Calculated properties

| compound | symmetry | case | theory | remark | surface energy per unit area [J m-2] | observed |
|---|---|---|---|---|---|---|
| Hf₅MoRu₄(110) slab | P4/mmm | film thickness 9.1 Å | PET-OMat-S (machine-learned potential) | - | 2.14 | - |
| CsKCd2P2 | P-3m1 | (11-20) surface, 4.4 Å film | r2SCAN | - | 0.39 | - |
| Y₂CuAs₂(11-20) slab | P6₃/mmc | film thickness 4.1 Å | PET-MAD-S 1.6 (machine-learned potential) | - | 1.18 | - |
| W₂MoN₃(11-20) slab | P-6m2 | film thickness 8.5 Å | PET-MAD-S 1.6 (machine-learned potential) | - | 2.00 | - |
| Zr₂IrPtSi₂(100) slab | Pmn2₁ | film thickness 3.9 Å | r2SCAN+rVV10+SOC | - | 2.57 | - |
| Ba₄SbTe₂Br(100) slab | I4/mmm | film thickness 13.8 Å | HSE06 | - | 0.27 | - |
| Ti₄CO₅(100) slab | C2/m | film thickness 12.2 Å | r2SCAN | - | 0.81 | - |
| Ag₂CdSiS₂Se₂(110) slab | Fmm2 | film thickness 8.5 Å | HSE06 | - | 0.62 | - |
| SrAgCu₂Sb₂(10-10) slab | P-3m1 | film thickness 3.8 Å | HISS | doubtful: it includes the strain energy of another functional's geometry | 0.76 | - |
| PbSnSSe(11-20) slab | R3m | film thickness 6.3 Å | r2SCAN+rVV10 | doubtful: the cells may differ in a second way, such as a distortion that only some of them made, so their differences needn't come from the stated change | 0.55 | - |
| Sr2InSn | P21/m | (100) surface, 12.5 Å film | rev-vdW-DF2 | doubtful: it includes the strain energy of another functional's geometry | 0.75 | - |
| indium phosphide (InP) | P4₂/mnm | (001) slab, film thickness 6.2 Å | Vashishta (force field) | - | 0.54 | InP (F-43m): surface energy 0.86 J/m² ((110) face, fracture surface energy) |
| ordered In₀.₇₅Ga₀.₂₅N(11-20) slab | R-3m | film thickness 8.0 Å | vdW-DF2 | doubtful: it includes the strain energy of another functional's geometry | 0.93 | - |
| Au₃Sn₂Bi₂(110) slab | C2/m | film thickness 4.0 Å | PET-MAD-S 1.6 (machine-learned potential) | - | 0.44 | - |
| KHO(010) slab | P2₁/c | film thickness 3.9 Å | MACE-MPA-0+D3(BJ) (machine-learned potential) | - | 0.36 | - |
| YTaAl(100) slab | P4/nmm | film thickness 4.1 Å | vdW-DF | doubtful: it includes the strain energy of another functional's geometry | 1.53 | - |
| NbW₈(100) slab | I4/mmm | film thickness 19.0 Å | HSE12 | doubtful: it includes the strain energy of another functional's geometry | 4.75 | - |
| TiNi2Sn | Fm-3m | (110) surface, 4.3 Å film | WC | doubtful: it includes the strain energy of another functional's geometry | 1.77 | - |
| YScGe₂(010) slab | Pmc2₁ | film thickness 16.7 Å | HSE12 | doubtful: it includes the strain energy of another functional's geometry | 1.57 | - |
| Fe₅Co₃PtNi(110) slab | P4mm | film thickness 7.7 Å | HSE06 | doubtful: it includes the strain energy of another functional's geometry | 2.25 | - |
| GaO | Immm | (010) surface, 6.0 Å film | r2SCAN | - | 0.63 | - |
| MoMnGaC | P-3m1 | (11-20) surface, 4.4 Å film | PET-OMat-S (machine-learned potential) | - | 2.08 | - |
| CsRbAu2 | Amm2 | (110) surface, 12.1 Å film | N12 | doubtful: it includes the strain energy of another functional's geometry | 0.10 | - |
| HfTa₃Si₂(110) slab | Fmm2 | film thickness 4.4 Å | AM05 | doubtful: it includes the strain energy of another functional's geometry | 2.58 | - |